Computed values

Compound, System, Theory, Remark, BDE at 0 K [eV]
removal of one hydrogen atom from an isolated RuHF3 molecule to leave RuF3, -, r2SCAN-D4//ωB97X-D3(BJ), not checked against measurements; a ground state's spin is unsure, 2.29
the gas-phase dissociation Pt(C2H4)(CO)3 → Pt(C2H4)(CO)2 + CO, -, B2GP-PLYP-D3(BJ)//ωB97X-D3(BJ), not checked against measurements, 0.29
gas-phase dissociation SiH2(NHtBu) → SiH2 + NHtBu, -, B2GP-PLYP-D3(BJ)//ωB97X-D3(BJ), not checked against measurements, 3.30
gas-phase dissociation InH3(py) → InH2(py) + H, py: pyridine, ωB97M-V//ωB97X-D3(BJ), not checked against measurements, 3.18
gas-phase dissociation Ti(iPr)(OMe)3 → Ti(OMe)3 + iPr, -, r2SCAN-D4//ωB97X-D3(BJ), not checked against measurements, 2.09
the gas-phase dissociation MoCl3Br → MoCl2Br + Cl, -, PBE0-D3(BJ)//ωB97X-D3(BJ), not checked against measurements, 3.44
the gas-phase dissociation AlCpCl → AlCp + Cl, -, B2GP-PLYP-D3(BJ)//ωB97X-D3(BJ), not checked against measurements, 2.74
gas-phase dissociation NiF(dmamp) → Ni(dmamp) + F, dmamp: 1-dimethylamino-2-methyl-2-propoxo, B2GP-PLYP-D3(BJ)//ωB97X-D3(BJ), not checked against measurements; spin-contaminated; an electronic state is unsure, 5.95
removal of one oxygen atom from an isolated ReOF3 molecule to leave ReF3, -, PBE0-D3(BJ)//ωB97X-D3(BJ), not checked against measurements, 6.14
removal of one iodine atom from an isolated NOI molecule to leave NO, -, B2GP-PLYP-D3(BJ)//ωB97X-D3(BJ), not checked against measurements, 0.56
bond breaking in a free BeI molecule to give neutral Be and I atoms, -, r2SCAN-D4//ωB97X-D3(BJ), not checked against measurements, 2.73
removal of one chlorine atom from an isolated PCl5 molecule to leave PCl4, -, B2GP-PLYP-D3(BJ)//ωB97X-D3(BJ), not checked against measurements, 2.27